the gas-phase abstraction TiBr4 + SiH3 → TiBr3 + SiH3Br
functional: ωB97X-D3(BJ)
Hirshfeld charge on the Ti in the first product: 0.40 e
Si-Br distance (new bond in the second product): 2.21 Å
Si-Br Mayer bond order (new bond in the second product): 1.13
Hirshfeld charge on the Si in the second product: 0.31 e